Computed values

1. ordered Ba<sub>0.75</sub>Sr<sub>0.25</sub>Au (Im-3m), Sr<sub>Ba</sub><sup>×</sup> defect, 32-atom simulation cell, with respect to the elemental phases: r²SCAN energy of formation 0.0 eV
2. Bi<sub>4</sub>O<sub>7</sub> (P-1): HSE energy at which optical absorption first reaches 10 per micrometre 2.943 eV, optical reflectance for 589 nm light 19.45 %, refractive index at 589 nm 2.578, absorption index k at 589 nm 0.001, refractive index at 193 nm 2.481, absorption index k at 193 nm 1.407
3. WNi<sub>2</sub>(110) surface (Immm), 6.4 Å thick: r²SCAN density of states N(E) averaged over approximately E<sub>F</sub> ± 0.2 eV 0.718 states/eV per atom
4. Bi<sub>3</sub>O<sub>4</sub>Br (P4/mmm), Ge<sub>Bi</sub> defect (8-fold site), 1-in-12 replacement: HSE (remark: doubtful) calculated largest E<sub>g</sub> near the Fermi energy 1.126 eV
5. Ta<sub>2</sub>WCu(110) surface (P4/mmm), 6.9 Å thick: r²SCAN vacuum work function 4.8 eV
6. Pd3Te4 (C2/m), Se substituting for Te (4-fold site), 1 in 16: HSE (remark: doubtful: it includes the strain energy of another functional's geometry) substitution energy E<sub>sub</sub> 0.3 eV
7. ordered Sn<sub>0.5</sub>Ge<sub>0.1875</sub>Si<sub>0.3125</sub> (Pm), Ga<sub>Sn</sub> defect (site 2 of 8), 1-in-16 replacement: HSE density of states N(E) averaged over approximately E<sub>F</sub> ± 0.4 eV 0.090 states/eV per atom
8. Mn<sub>4</sub>Ir<sub>7</sub>Ge<sub>6</sub> (Im-3m), Re<sub>Mn</sub> defect, 1-in-8 replacement: HSE (remark: not the ground state; doubtful: it includes the strain energy of another functional's geometry) substitution energy E<sub>sub</sub> 2.3 eV
9. Ti<sub>2</sub>CoCu(110) surface (Fm-3m), 4.2 Å thick: r²SCAN average nearest-neighbor distance ⟨d<sub>NN</sub>⟩ 2.344 Å, distance between the top and bottom atomic planes of the slab 2.194 Å, minimum distance between any two atoms 2.278 Å
10. Sr<sub>2</sub>Ca<sub>6</sub>SiGe<sub>3</sub> (Pm): PET-OMat-S+D3(BJ) (machine-learned potential) polycrystalline shear wave velocity 2.646 km s⁻¹, Debye temperature from elastic wave velocities 287.2 K
11. YScN<sub>2</sub> (C2/m), Vac<sub>Y</sub><sup>×</sup> defect (site 1 of 2), 32-atom simulation cell, with respect to the elemental phases: r²SCAN energy of formation 9.4 eV
12. Ti3ZrO (Pm-3m): HSE density of states N(E) averaged over approximately E<sub>F</sub> ± 0.4 eV 0.527 states/eV per atom
13. Ti4NiAgAl6 (Imm2), neutral Al vacancy (site 3 of 6), 24-atom cell: r²SCAN-L density of states N(E) averaged over approximately E<sub>F</sub> ± 0.4 eV 0.798 states/eV per atom
14. Pb<sub>7</sub>SSe<sub>4</sub>Te<sub>2</sub> (Fmm2): HSE calculated largest E<sub>g</sub> near the Fermi energy 0.771 eV, calculated ε(lowest unoccupied) − ε(highest occupied) 0.771 eV
15. V<sub>3</sub>PO<sub>7</sub>(11-20) surface (R3m), 12.0 Å thick: HSE average nearest-neighbor distance ⟨d<sub>NN</sub>⟩ 1.720 Å, distance between the top and bottom atomic planes of the slab 11.30 Å, minimum distance between any two atoms 1.512 Å
16. Sc4InGaN2 (P-6m2), Se substituting for N, 1 in 8: r²SCAN+SOC substitution energy E<sub>sub</sub> 2.3 eV
17. SbTeBr (P3m1), sheet, 1 layer: HSE06+BSE binding energy of the first direct exciton 0.547 eV, optical gap (lowest bright exciton) 1.921 eV
18. ordered HgSe<sub>0.5</sub>Te<sub>0.5</sub>(110) surface (Pmn2<sub>1</sub>), 8.0 Å thick: GGA-PBEsol E<sub>vac</sub> − E<sub>CBM</sub> 4.3 eV
19. Mg<sub>3</sub>Sc<sub>4</sub>Rh(110) surface (P4/mmm), 11.5 Å thick: HSE (remark: doubtful) degree of spin polarisation around E<sub>F</sub> 4.66 %
20. In<sub>3</sub>GaAl<sub>2</sub>P<sub>6</sub> (Pm), Vac<sub>P</sub><sup>×</sup> defect (site 2 of 6), 24 atoms/cell: LAK (remark: doubtful) net magnetic moment of the simulation cell (spin only) 0.333 Bohr magnetons, largest single-site spin moment (m<sub>max</sub>) 0.062 Bohr magnetons
21. NiGeO<sub>3</sub>(0001) surface (R-3), 18.2 Å thick: N12 magnetic moment per atom 0.4 μB per atom
22. γ-yttrium disilicate (P2<sub>1</sub>/c), Sc<sub>Y</sub> defect, 1-in-8 replacement: r²SCAN calculated largest E<sub>g</sub> near the Fermi energy 5.462 eV, calculated ε(lowest unoccupied) − ε(highest occupied) 5.462 eV
23. Ti2Mo3 (R-3m), V substituting for Mo (8-fold site), 1 in 21: r²SCAN a-axis lattice constant 4.423 Å, lattice parameter c 13.91 Å, doped-site bond distance d<sub>avg</sub>, averaged over the 8 nearest neighbours 2.704 Å, lattice volume change on a per-atom basis -0.130 %
24. AuCu2Sn3 (P-3m1), neutral O interstitial, 36-atom cell, from the pure elements: N12 (remark: doubtful: it includes the strain energy of another functional's geometry) energy of formation -0.6 eV
25. MnPdS2 (R-3m), (11-20) surface, 4.7 Å film: PBEsol+DMFT calculated energy band gap 0.0 eV
26. Al<sub>2</sub>Ga<sub>2</sub>SeTe<sub>5</sub> (P1): PET-OMAD-S (machine-learned potential) volume 30 Å³ per atom
27. AgH<sub>3</sub>NBr(010) surface (P2<sub>1</sub>/m), 8.9 Å thick: GGA-PBEsol surface energy per unit area 0.1 J m-2
28. Ti<sub>3</sub>TaC<sub>3</sub> (Cmcm): GGA-PBEsol density of states N(E) averaged over approximately E<sub>F</sub> ± 0.4 eV 0.359 states/eV per atom
29. Mn<sub>2</sub>Fe<sub>3</sub>Ni<sub>2</sub>(100) surface (C2/m), 14.8 Å thick: MEAM (force field) (remark: not the ground state) surface energy per unit area 1.9 J m-2
30. Y<sub>4</sub>Sb<sub>3</sub>S (Cmmm), Vac<sub>Sb</sub><sup>×</sup> defect (site 1 of 2), 32 atoms/cell: vdW-DF2 density of states N(E) averaged over approximately E<sub>F</sub> ± 0.4 eV 0.389 states/eV per atom
31. LaYAgAl(110) surface (P4mm), 5.0 Å thick: SevenNet-0 (machine-learned potential) surface energy per unit area 0.6 J m-2
32. La<sub>2</sub>Pd<sub>4</sub>Sn<sub>3</sub>Ge (C222), Zn<sub>Sn</sub> defect (4-fold site), 1-in-9 replacement: HSE density of states N(E) averaged over approximately E<sub>F</sub> ± 0.4 eV 0.453 states/eV per atom